ScGaAl2O6 (R3) | r2SCAN meta-GGA | shear modulus 117 GPa | Young's modulus 299 GPa
CuSc₃O₅ (P2₁/m) | r2SCAN meta-GGA | density 4.21 g/cm³ | energy above competing phases 60 meV/atom | cohesive energy 6.59 eV/atom
Bi₂UO₆ (bismuth uranate) (P2₁/c) | r2SCAN meta-GGA | shear modulus 44 GPa | Young's modulus 109 GPa
Ti5ReO12 (P2/c) | r2SCAN+U | largest atomic moment 1.28 μB | magnetisation 0.00 T | lead of parallel spins over the best other order -33 meV per magnetic atom